First-principles data

| formula | space group | case | method | remark | result |
|---|---|---|---|---|---|
| Mg₅Ag₃ | Cmmm | - | r2SCAN | - | electronic DOS in a window of about ±0.2 eV centered on the Fermi energy 0.268 states/eV per atom |
| ordered Ca₃Sn₀.₅Si₀.₅O | P4/mmm | - | TPSS | doubtful: it includes the strain energy of another functional's geometry | formation energy -1.61 eV atom⁻¹ |
| PdAu₂AgIn₂ | R3m | - | PET-OMat-S (machine-learned potential) | - | atomic volume 22.1 A^3/atom |
| Y₅Ga₃N₈ | C222 | - | LDA | - | reciprocal of the direction-averaged inverse hole effective mass 0.433 m_0 |
| ordered CdMnS₀.₅Se₁.₅ | P1 | +2.4% [001] uniaxial strain | HSE06 | - | reciprocal of the direction-averaged inverse hole effective mass 0.606 m_0; maximum spin magnetic moment on a single atom 4.492 μB |
| LaInCl6 | C2/c | - | rev-vdW-DF2 | - | atomic volume 30.3 A^3/atom |
| LaFe₂Zn₂C | P4/mmm | - | PET-OMat-S (machine-learned potential) | - | atomic volume 14.6 A^3/atom |
| LiLa₂FeO₆ | R-3 | +0.75% [0001] uniaxial strain | HISS | not the ground state | electron effective mass 1.48 m_0 |
| orthorhombic zinc silicon nitride | Pna2₁ | - | HSE06@PBE | - | calculated VBM–CBM gap 4.88 eV |
| B2 PtAl | - | - | r2SCAN | - | atomic volume 14.4 A^3/atom |
| VPt2Al4 | R-3m | +2% uniaxial strain along [1-100] | r2SCAN | not the ground state | magnetization M 0.00 μB/atom |
| MnPd₂PtNi₄ | P4/mmm | - | MACE-MPA-0 (machine-learned potential) | - | bulk elastic modulus 177 GPa |
| CoAsO4 | C2/m | - | r2SCAN | doubtful: it includes the strain energy of another functional's geometry | relative energy E_rel (reference: P2/m structure) -0.59 meV atom⁻¹ |
| ScCdIn₂ | P4/mmm | - | MACE-MPA-0 (machine-learned potential) | - | frequency of the lowest Γ-point optical mode (negative values denote imaginary frequencies) 78.55 cm⁻¹ |
| Au₂InSn | R3m | - | MACE-MPA-0 (machine-learned potential) | without LO-TO splitting | highest phonon wavenumber at q = 0 (without LO–TO splitting) 118 cm⁻¹ |
| ordered Hg₀.₅Cd₀.₅Se₀.₅Te₀.₅ | P3m1 | - | PET-MAD-S 1.6 (machine-learned potential) | - | atomic volume 32.4 A^3/atom |